DFT results

PBEsol predicts that off-center O on Si's site in HfSi2 (Cmcm) (the 4c Si site whose nearest neighbor is Si at 2.58 Å) (remark: not checked against measurements) has a formation energy relative to that of O's most stable site (extreme Hf-rich limit, where a native defect costs no energy) of 0.96 eV, a formation energy relative to that of O's most stable site (extreme Si-rich limit, where a native defect costs no energy) of 1.83 eV and a formation energy relative to that of O's most stable site (chemical potentials midway between their two extremes) of 0.96 eV.